DFT results

ZnEt2 adsorbed on hydroxylated monoclinic ZrO2(-111), with 2.3 terminal OH, 2.3 bridging OH and 2.3 H2O per nm², coverage 0.75 per nm², intact
functional: HSE06-D3//r2SCAN+rVV10
remark: not checked against measurements
binding energy to the surface (negative if bound): -1.08 eV

ClF3 on fluorinated r-SnO2(110) with terminal and bridging F densities of 4.7 and 4.7 nm⁻², coverage 0.78 per nm², intact
functional: HSE06-D3//r2SCAN+rVV10
remark: not checked against measurements; depends on the slab's thickness
binding energy to the surface (negative if bound): -0.30 eV

N2 on clean Ni(111), coverage 1.20 per nm², intact
functional: vdW-DF2
remark: the same calculation in r2SCAN+rVV10 missed its lab check
binding energy to the surface (negative if bound): -0.28 eV

atomic N adsorbed on bare Si(111), with adatoms and rest atoms (2×2), coverage 0.65 per nm²
functional: r2SCAN+rVV10
remark: this method missed its lab check
binding energy to the surface (negative if bound): -5.18 eV
ΔE_ads relative to ½ N2(g): -0.39 eV

SiHCl3 adsorbed on C-precovered (8.9 nm⁻²) Si-terminated Mo3Si(110), 1.35 nm² cell
functional: r2SCAN+rVV10//rev-vdW-DF2
remark: the same calculation in rev-vdW-DF2 missed its lab check on clean surfaces; the surface itself rearranges; may include a further rebuilding of the surface
ΔE_ads (negative for stable adsorption): -0.51 eV

SiH(NMe2)3 adsorbed on fluorinated bixbyite Y2O3(111), with 3.1 bridging F per nm², coverage 0.52 per nm², intact
functional: HSE06-D3//r2SCAN+rVV10
remark: not checked against measurements
binding energy to the surface (negative if bound): -1.62 eV

atomic F adsorbed on Al-terminated Ni2Al3(10-11)
functional: r2SCAN+rVV10//rev-vdW-DF2
remark: the same calculation in rev-vdW-DF2 missed its lab check
ΔE_ads (negative for stable adsorption): -5.90 eV
formation energy referenced to gas-phase HF and H2: -2.23 eV

HfCp(NMe2)3 adsorbed on hydroxylated monoclinic HfO2(001), with 7.6 bridging OH per nm², coverage 0.95 per nm², intact
functional: rev-vdW-DF2//r2SCAN+rVV10
remark: not checked against measurements; partly dissociated, with a bond stretched by over 18%; at best metastable, as a reacted form is lower in r2SCAN+rVV10
binding energy to the surface (negative if bound): -0.88 eV